r2SCAN meta-GGA gives Tc3Co (P63/mmc) (remark: the magnetic order is undecided) a maximum magnetic moment on an individual atom of 0.92 Bohr magnetons, a spontaneous magnetization of 0.13 T, a magnitude of the spin polarisation P at the Fermi energy of 44 % and an E(lowest non-FM order) − E(FM) of 1 meV per magnetic atom.
r2SCAN+U gives cubic F6 Ge1 Mn1 (Fm-3m) a maximum magnetic moment on an individual atom of 4.28 Bohr magnetons, a spontaneous magnetization of 0.00 T and an E(lowest non-FM order) − E(FM) of -6 meV per magnetic atom.
r2SCAN+rVV10 gives monoclinic O4 Ta1 Zr1 (P2_1/c) (remark: the magnetic order is undecided) a maximum magnetic moment on an individual atom of 0.15 Bohr magnetons, a spontaneous magnetization of 0.08 T, a magnitude of the spin polarisation P at the Fermi energy of 29 % and an E(lowest non-FM order) − E(FM) of 1 meV per magnetic atom.
r2SCAN+U gives NaMn3(CO3)4 (R32) (remark: the magnetic order is undecided) a maximum magnetic moment on an individual atom of 4.03 Bohr magnetons, a spontaneous magnetization of 0.76 T, a magnitude of the spin polarisation P at the Fermi energy of 100 % and an E(lowest non-FM order) − E(FM) of 4 meV per magnetic atom.
r2SCAN meta-GGA predicts that monoclinic Ca1 Fe1 O6 Sr1 Ta1 (P2_1) has a maximum magnetic moment on an individual atom of 3.92 Bohr magnetons, a spontaneous magnetization of 0.00 T and an E(lowest non-FM order) − E(FM) of -28 meV per magnetic atom.
r2SCAN meta-GGA gives orthorhombic Co2 Ga3 Tm1 (Cmcm) (remark: 4f moments left out) a maximum magnetic moment on an individual atom of 0.81 Bohr magnetons, a spontaneous magnetization of 0.00 T, a magnitude of the spin polarisation P at the Fermi energy of 0.00 % and an E(lowest non-FM order) − E(FM) of -11 meV per magnetic atom.
r2SCAN+U gives triclinic Fe1 O6 Sn2 Zn1 (P1) (remark: the magnetic order is undecided) a maximum magnetic moment on an individual atom of 3.41 Bohr magnetons, a spontaneous magnetization of 0.00 T and an E(lowest non-FM order) − E(FM) of -1 meV per magnetic atom.
r2SCAN meta-GGA gives tetragonal Dy3 Mg1 Mn4 Si4 (P4mm) (remark: 4f moments left out) a maximum magnetic moment on an individual atom of 3.50 Bohr magnetons, a spontaneous magnetization of 0.00 T, a magnitude of the spin polarisation P at the Fermi energy of 0.00 % and an E(lowest non-FM order) − E(FM) of -127 meV per magnetic atom.